Calculated properties

SevenNet-0+D3(BJ) (machine-learned potential) gives VCr₂AlO₆ (#146) (-2% equibiaxial strain in (0001)) (remark: not the ground state) an atomic volume of 10 Å³/atom.
DFT (r2SCAN) gives Au4InSn (R3) an atomic volume of 20 Å³/atom.
WC gives Ru3Ni (P-6m2) (+3% biaxial strain in the (0001) plane) an atomic volume of 13 Å³/atom.
GFN1-xTB (tight binding) gives Co₂NiSi₆ (#69) an atomic volume of 14 Å³/atom.
PET-OMat-S (machine-learned potential) predicts that GeSi2N4 (P21/m) (+1% biaxial strain in the (100) plane) has an atomic volume of 11 Å³/atom.
PET-MAD-S 1.6 (machine-learned potential) gives CdAg2Sn (Fm-3m) an atomic volume of 20 Å³/atom.
DFT (PBE) gives CsCl-type RuSi (Pm-3m) an atomic volume of 13 Å³/atom.
PET-OMAD-S (machine-learned potential) predicts that Ag₅CuSn₂ (#25) (-0.5% uniaxial deformation along [010]) has an atomic volume of 17 Å³/atom.
PBE+U gives CsNiBO₃ (#19) an atomic volume of 15 Å³/atom.
SevenNet-0+D3(BJ) (machine-learned potential) predicts that CuPt-ordered GaP₀.₅As₀.₅ has an atomic volume of 21 Å³/atom.
PET-OMat-S (machine-learned potential) gives Pb₂ZrTiO₆ (#123) (external pressure of 9 GPa) an atomic volume of 13 Å³/atom.
PET-OMat-S (machine-learned potential) predicts that WPt (#129) has an atomic volume of 16 Å³/atom.
DFT (PBE) predicts that Y₂Sc₃InSb₆ (#8) has an atomic volume of 28 Å³/atom.
WC gives RuIr (#166) an atomic volume of 14 Å³/atom.
PET-OMat-S (machine-learned potential) predicts that SiIn (F-43m) has an atomic volume of 29 Å³/atom.
PBEsol+D3 gives ordered Ge₀.₇₅Si₀.₂₅O₂ (#12) (-2.4% uniaxial deformation along [100]) an atomic volume of 9 Å³/atom.